Calculated properties

Q: What does DFT-r2SCAN give for the nearest metal to an H on metal at an O vacancy holding two H (charge +2) in a-In–Ga–Zn–O with cation ratio In:Ga:Zn = 1:2:1 (remark: such values missed their lab check; a learned potential made the glass; some sites include a lasting rearrangement of the glass)?
A: The arithmetic mean of the unsigned ⁷¹Ga quadrupole couplings C_Q (eQV_zz/h) at 4 such gallium sites is 18.0 MHz, the minimum absolute ⁷¹Ga quadrupolar coupling constant C_Q among 4 sites where that atom is Ga is 9.3 MHz, the upper end of the range of unsigned ⁷¹Ga quadrupole couplings C_Q at 4 such gallium sites is 27.8 MHz and the SD (1σ) of absolute ⁷¹Ga C_Q values (4 Ga sites) is 8.9 MHz.

Q: What does HSE06 on r2SCAN geometries give for the nearest metal to an H on metal at an O vacancy holding one H (charge +1) in a-In–Ga–Zn–O with cation ratio In:Ga:Zn = 5:1:3 (remark: such values missed their lab check; a learned potential made the glass)?
A: The arithmetic mean of the unsigned ⁷¹Ga quadrupole couplings C_Q (eQV_zz/h) at 5 such gallium sites is 17.3 MHz, the minimum absolute ⁷¹Ga quadrupolar coupling constant C_Q among 5 sites where that atom is Ga is 6.9 MHz, the upper end of the range of unsigned ⁷¹Ga quadrupole couplings C_Q at 5 such gallium sites is 23.0 MHz and the SD (1σ) of absolute ⁷¹Ga C_Q values (5 Ga sites) is 6.5 MHz.

Q: What does HSE06 on r2SCAN geometries give for the nearest metal to an H on metal at an O vacancy holding one H (charge +1) in a-In–Ga–Zn–O with cation ratio In:Ga:Zn = 1:1:2 (remark: such values missed their lab check; a learned potential made the glass; some sites include a lasting rearrangement of the glass)?
A: The upper end of the range of unsigned ⁷¹Ga quadrupole couplings C_Q at 9 such gallium sites is 18.7 MHz and the SD (1σ) of absolute ⁷¹Ga C_Q values (9 Ga sites) is 4.0 MHz.

Q: What does HSE06 on r2SCAN geometries give for a metal with a share of the trapped electrons at interstitial H (charge -1; with two electrons trapped on metals) in amorphous In-Ga-Zn oxide (In:Ga:Zn = 2:3:1) (remark: such values missed their lab check; a learned potential made the glass; some sites may ionize in a larger cell; some sites aren't minima in HSE06; most sites include a lasting rearrangement of the glass; most sites are probably less stable than at charge +1)?
A: The arithmetic mean of the unsigned ⁷¹Ga quadrupole couplings C_Q (eQV_zz/h) at 20 such gallium sites is 23.8 MHz, the minimum absolute ⁷¹Ga quadrupolar coupling constant C_Q among 20 sites where that atom is Ga is 10.5 MHz, the upper end of the range of unsigned ⁷¹Ga quadrupole couplings C_Q at 20 such gallium sites is 39.2 MHz and the SD (1σ) of absolute ⁷¹Ga C_Q values (20 Ga sites) is 7.4 MHz.

Q: What does LAK on r2SCAN geometries give for the nearest metal to an H on metal at an O vacancy holding one H (charge +1) in a-In–Ga–Zn–O with cation ratio In:Ga:Zn = 2:1:2 (remark: such values missed their lab check; a learned potential made the glass; some sites include a lasting rearrangement of the glass)?
A: The upper end of the range of unsigned ⁷¹Ga quadrupole couplings C_Q at 9 such gallium sites is 26.0 MHz and the SD (1σ) of absolute ⁷¹Ga C_Q values (9 Ga sites) is 6.9 MHz.

Q: What does DFT-r2SCAN give for the nearest metal to an H on metal at an O vacancy holding one H (charge -1; with two electrons trapped on metals) in amorphous In-Ga-Zn oxide (In:Ga:Zn = 3:1:2) (remark: such values missed their lab check; a learned potential made the glass; most sites may ionize in a larger cell; most sites are probably less stable than at charge +1)?
A: The upper end of the range of unsigned ⁷¹Ga quadrupole couplings C_Q at 4 such gallium sites is 27.1 MHz and the SD (1σ) of absolute ⁷¹Ga C_Q values (4 Ga sites) is 2.9 MHz.

Q: What does LAK on r2SCAN geometries give for the nearest metal to an H on metal at interstitial H (charge -1) in a-In–Ga–Zn–O with cation ratio In:Ga:Zn = 2:1:1 (remark: such values missed their lab check; a learned potential made the glass; some sites include a lasting rearrangement of the glass; most sites probably have a lower form)?
A: The upper end of the range of unsigned ⁷¹Ga quadrupole couplings C_Q at 8 such gallium sites is 29.0 MHz and the SD (1σ) of absolute ⁷¹Ga C_Q values (8 Ga sites) is 9.6 MHz.

Q: What does HSE06 on r2SCAN geometries give for a metal with a share of the trapped electrons at an O vacancy (charge 0) in amorphous In-Ga oxide (In:Ga = 1:2) (remark: such values missed their lab check; a learned potential made the glass; some sites may ionize in a larger cell; some sites include a lasting rearrangement of the glass)?
A: The arithmetic mean of the unsigned ⁷¹Ga quadrupole couplings C_Q (eQV_zz/h) at 38 such gallium sites is 21.3 MHz, the minimum absolute ⁷¹Ga quadrupolar coupling constant C_Q among 38 sites where that atom is Ga is 6.6 MHz, the upper end of the range of unsigned ⁷¹Ga quadrupole couplings C_Q at 38 such gallium sites is 35.9 MHz, the SD (1σ) of absolute ⁷¹Ga C_Q values (38 Ga sites) is 7.6 MHz, the mean abs. C_Q(⁷¹Ga), 32 GaO_3 sites is 22.4 MHz and the mean abs. C_Q(⁷¹Ga), 6 GaO_4 sites is 15.2 MHz.